Calculated properties

YAl₃ in P6₃/mmc was studied in r2SCAN meta-GGA, where its average QTAIM charge of Y equals 1.32 e and its average QTAIM charge of Al equals -0.44 e.
Within r2SCAN+rVV10, La₂YScSe₆ in P2₁/c is found to have an average QTAIM charge of La of 1.88 e, an average QTAIM charge of Y of 1.94 e, an average QTAIM charge of Sc of 1.81 e and an average QTAIM charge of Se of -1.25 e.
Within r2SCAN+rVV10, CuSc₅Te₈ in F4̄3m is found to have an average QTAIM charge of Cu of 0.30 e, an average QTAIM charge of Sc of 1.69 e and an average QTAIM charge of Te of -1.10 e.
Rb₂Ce₃S₆ in C2/m was studied in r2SCAN+rVV10, where its average QTAIM charge of Rb equals 0.82 e, its average QTAIM charge of Ce equals 1.94 e and its average QTAIM charge of S equals -1.25 e.
HfZrGe₂ in R3̄m was studied in r2SCAN meta-GGA, where its average QTAIM charge of Hf equals 1.60 e, its average QTAIM charge of Zr equals 1.57 e and its average QTAIM charge of Ge equals -1.59 e.
Li3Rh3GeO8 in R-3m was studied in r2SCAN meta-GGA, where its average QTAIM charge of Li equals 0.91 e, its average QTAIM charge of Rh equals 1.32 e, its average QTAIM charge of Ge equals 2.43 e and its average QTAIM charge of O equals -1.14 e.
Within r2SCAN meta-GGA, CsCu₄S₃ in P4/mmm is found to have an average QTAIM charge of Cs of 0.80 e, an average QTAIM charge of Cu of 0.52 e and an average QTAIM charge of S of -0.96 e.
La₂Pt₄Sn₃Bi in P4̄m2 was studied in r2SCAN meta-GGA, where its average QTAIM charge of La equals 1.66 e, its average QTAIM charge of Pt equals -1.27 e, its average QTAIM charge of Sn equals 0.48 e and its average QTAIM charge of Bi equals 0.32 e.
Cs₃K₂CuSb₂ in R3̄m was studied in r2SCAN+rVV10, where its average QTAIM charge of Cs equals 0.66 e, its average QTAIM charge of K equals 0.73 e, its average QTAIM charge of Cu equals -0.31 e and its average QTAIM charge of Sb equals -1.56 e.
Within r2SCAN meta-GGA, CuAgAuZn₂ in Cmcm is found to have an average QTAIM charge of Cu of 0.14 e, an average QTAIM charge of Ag of -0.17 e, an average QTAIM charge of Au of -0.74 e and an average QTAIM charge of Zn of 0.38 e.
Ba₆As₂I₃Cl in C2/m was studied in r2SCAN+rVV10, where its average QTAIM charge of Ba equals 1.27 e, its average QTAIM charge of As equals -1.96 e, its average QTAIM charge of I equals -0.92 e and its average QTAIM charge of Cl equals -0.94 e.
AgCuF₄ in P2₁/c was studied in r2SCAN+U, where its average QTAIM charge of Ag equals 1.28 e, its average QTAIM charge of Cu equals 1.46 e and its average QTAIM charge of F equals -0.68 e.